Computed values

Q: What does r2SCAN+rVV10//rev-vdW-DF2 give for cleavage of oxygen from surface-bound MoO$_2$Br, with MoOBr and O both staying adsorbed, on tetragonal MoSi$_2$(112) terminated by silicon (remark: this method puts whole depositions too far uphill; the surface itself rearranges)?
A: The ΔE of reaction with adsorbates at infinite separation is -0.12 eV.